Computed values

HSE06 hybrid DFT run on alpha-Al2O3 (R-3c), Mg on Al's site next to Zn on Al's site, charge 0, spin 1, about C1 symmetry, nucleus: O with 2 Al at 1.84 to 1.94 Å, 1 Zn at 1.93 Å and 1 Mg at 2.06 Å, 2.92 Å from the atom with the most spin finished: oxygen-17 hyperfine interaction tensor eigenvalue closest to zero = 14.3 MHz, ¹⁷O principal hyperfine coupling constant (middle by magnitude) = 15.1 MHz, oxygen-17 hyperfine interaction tensor eigenvalue farthest from zero = -70.9 MHz, A_iso^core(¹⁷O) = 24.2 MHz